DFT results

Formula; Symmetry; Case; Functional; Remark; Result
Li₂AlBS₄; I4̄, No. 82; silicon replacing boron, 1 in 8; PBEsol; doubtful: the moment doesn't fit the electron count, so bands are partly filled on this k-mesh; "theoretical widest DOS gap near the Fermi level E_F 2.828 eV; theoretical electronic gap between occupied and empty levels 0.000 eV"
TaRh₂Ni; P4/mmm, No. 123; neutral missing rhodium atom, 32-atom cell; r²SCAN; -; "mean outward displacement of first-shell atoms from the defect site -0.038 Å; displacement d_max of the most displaced host atom 0.083 Å"
Zn₁₃Fe₂S₆Se₉; P1, No. 1; close pair; PBEsol; doubtful: the reference from which the result counts may be unsound; pair interaction energy (negative = attractive) -0.095 eV
InCu₂Ga; P4/mmm, No. 123; -; PET-OMAD-S (machine-learned potential); doubtful: the cell and its end members may not have kept one structure; mixing enthalpy with respect to Pm3̄m In₃Ga and Pm3̄m Cu₃Ga 139.6 meV/atom
AgCuO₂; P2₁/c, No. 14; (010) facet, 6.5 Å film; r²SCAN; -; ionization potential 5.29 eV
Ca2B2SiO7; P-421m; (100) surface, 3.5 Å film; MACE-MPA-0 (machine-learned potential); -; surface energy 0.94 J m⁻²
TiHfCN; P4mm, No. 99; zirconium replacing titanium (next to 5 C and 1 N), 1 in 12; PBEsol; -; density of electronic states g(E) within roughly 0.4 eV on either side of the Fermi level 0.287 states/eV per atom
stannite Cu₂ZnGeSe₄; -; tellurium replacing copper, 1 in 10; HSE06; doubtful: it includes the strain energy of another functional's geometry; substitutional energy 3.15 eV
In2Ge2O7; Fd-3m; P substituting for O (2-fold site), 1 in 28; optB88-vdW; doubtful: it includes the strain energy of another functional's geometry; substitutional energy 6.33 eV
HfAuIn; Cmcm; (001) surface, 6.8 Å film; PBEsol; -; density of electronic states g(E) within roughly 0.2 eV on either side of the Fermi level 0.675 states/eV per atom
IrPdCuGa; F4̄3m, No. 216; (110) facet, 6.3 Å film; BEEF-vdW; -; vacuum work function 5.16 eV
In₃Al₅P₆Sb₂; Cm, No. 8; neutral antimony antisite on the indium site (site 3 of 3), 48-atom cell, from the pure elements; HSE06; doubtful: it includes the strain energy of another functional's geometry; energy of formation 2.50 eV